Simulation summary

Crystal  Space group  Case  experiment  Theory  Result
MAX-phase Ti₂GaN  -  -  -  r2SCAN meta-GGA  transport spin polarisation P_t (negative for minority spin) 0.00 %; minimum plasma frequency over all directions 3.77 eV; highest Drude plasma frequency along any direction 3.84 eV; product of bulk resistivity and electron mean free path 15.3 10⁻¹⁶ Ω m²; (ρλ)_min (best transport axis) 13.9 10⁻¹⁶ Ω m²; resistivity × electron MFP, worst axis 16.1 10⁻¹⁶ Ω m²
trigonal Co3 Sb2 Te1 Y1 Zr2  P3m1  -  -  r2SCAN meta-GGA  incompressibility 127 GPa
orthorhombic As3 In5 S3  Pmm2  -  -  r2SCAN+rVV10  ΔH_f -0.49 eV/atom
tetragonal ordered K₂MgZr₀.₅Ti₀.₅Si₂  P4̄2m  (001) surface plane  -  r2SCAN meta-GGA  VBM depth below vacuum 1.58 eV
hexagonal Al1 B2  P6/mmm  -  density 3.19 g/cm³ (hexagonal, X-ray)  r2SCAN meta-GGA  theoretical density 3.19 g/cm³; E_hull (compound itself excluded from the hull) 18 meV atom⁻¹; cohesive energy 5.36 eV/atom; density of states at the Fermi level 0.12 per eV per atom
cubic ordered GaAs₀.₇₅P₀.₂₅  P4̄3m  -  -  perturbation theory (r2SCAN)  ion-clamped dielectric constant passed to AMSET 10.9
YZrO3  C2  -  -  r2SCAN meta-GGA  theoretical density 5.48 g/cm³; E_hull (compound itself excluded from the hull) 87 meV atom⁻¹; cohesive energy 7.24 eV/atom
MgTi2Ta2O10  P42/mnm  gap: G0W0, wavelength: 450, height: 90  -  r2SCAN with the gap of G0W0@r2SCAN, with independent particles  maximum principal index of refraction at λ = 450 nm 2.39
tetragonal ordered Cd₀.₇₅Zn₀.₂₅Ge₀.₅Si₀.₅As₂  P4̄  -  -  r2SCAN+rVV10  total magnetic moment per atom 0.00 μB per atom
trigonal Hf5 Pt1 S24 Zr6  P3̄1m  -  -  HSE06+D3  cell volume per atom 21.1 Å3/atom
cubic Al1 Be4 Fe1  F4̄3m  -  -  DFT-LDA  theoretical density 3.88 g/cm³; density of states at the Fermi level 0.62 per eV per atom
orthorhombic O1 V1  Pmmn  (121) surface plane  -  r2SCAN+U  surface energy per unit area 1.98 J m⁻²
ScAlTeO6  P312  -  -  r2SCAN meta-GGA  incompressibility 182 GPa
monoclinic Mg1 N6 Ta2 Ti2  C2/m  -  -  r2SCAN meta-GGA  theoretical density 8.08 g/cm³; cohesive energy 6.53 eV/atom; density of states at the Fermi level 0.234 per eV per atom
tetragonal Cd1 Cu1 S2 Tl1  I4̄m2  -  -  r2SCAN meta-GGA  total magnetic moment per atom 0.00 μB per atom
monoclinic O8 Sn3 Zr1  P2/c  -  -  r2SCAN meta-GGA  absolute ratio of negative- to positive-Grüneisen mode contributions to thermal expansion at 300 K, calculated with r²SCAN 11 %; mean linear thermal expansion coefficient at 300 K within the full quasi-harmonic approximation (r2SCAN) 3.5 10⁻⁶/K